Computed values

monoclinic ZrO2(-111) hydroxylated to 4.5 bridged OH groups/nm², surface Zr atom (bonded to 6 O, and to F of the adsorbate; 1.6 Å below the adsorbate-free surface's top heavy atom) beside intact adsorbed CHF3, adsorption density 0.75 nm⁻²
functional: HSE06 ΔSCF on r2SCAN+rVV10 geometries
remark: its lab check passed, but had no case like this; its calibration, in a metal, may not carry over; less sure for a transition metal in a compound
core-level Zr 3d5/2 binding energy (from the vacuum level of the adsorbate-free surface, calibrated to one measured line): 185.94 eV